Computed values

Crystal & Symmetry & Theory & Bulk modulus K [GPa] \\
\hline
Y5Ta2O12 & C2/m & r2SCAN meta-GGA & 165 \\
orthorhombic MoTaBC & Cmcm, No. 63 & r2SCAN meta-GGA & 331 \\
monoclinic vanadium iron boride VFe3B4 & P21/m, No. 11 & r2SCAN meta-GGA & 243 \\
thoreaulite (Ta2SnO6) & - & r2SCAN+rVV10 & 127 \\
cubic Al2Cd3Ge3O12 & Ia-3d, No. 230 & r2SCAN meta-GGA & 161 \\
orthorhombic zinc titanium nitride ZnTi6N4 & Cmcm, No. 63 & r2SCAN meta-GGA & 215 \\
trigonal mercury antimonide HgSb2 & P-3m1, No. 164 & r2SCAN+rVV10 & 34 \\
Ca3AgSi3 & C2/m & r2SCAN meta-GGA & 58 \\